r²SCAN+rVV10 predicts that the reaction N-H* + SiH2I2 → N-SiH2I* + HI on amorphous Si3N4 with surface densities of 4.3 NH2 and 4.3 NH per nm² (1.16 nm² of surface per supercell) (remark: this method missed its lab check on barriers; its edge-sharing tetrahedra may be unusually reactive; one patch of a glass that a learned potential made; the slab has a lower form) has a transition-state energy relative to the separated reactants of -0.60 eV.
rev-vdW-DF2//r²SCAN+rVV10 predicts that AlCl3 adsorbed on Si(100)-(2×1), with one H on each dimer atom (coverage 0.85 per nm², intact) (remark: not checked against measurements) has an Ead referenced to 0.5 Al2Cl6 of -0.06 eV.
rev-vdW-DF2 gives an ordered monolayer of the phosphonic acid C12H27O3P (R-PO(OH)2 → RPO3H* + H*, R = dodecyl, H* on a surface anion) on bare monoclinic ZrO2(-111) (4.51 molecules per nm², 2 per cell) (remark: not checked against measurements; a proton has passed between the heads, so the equation gives their average form) a SAM formation energy per molecule vs the unfunctionalized surface and gas-phase precursor (negative if exothermic) of -3.39 eV and an area-normalised energy of reaction between the uncoated substrate and the vapour (negative when exothermic) of -15.3 eV/nm².
ωB97M-V//ωB97X-D3(BJ) predicts that the gas-phase dissociative ionization e⁻ + SiCl2(OEt) → SiCl2 + OEt⁺ (rearranged) + 2 e⁻ (remark: not checked against measurements) has an Eth (thermochemical, 0 K) of 9.11 eV.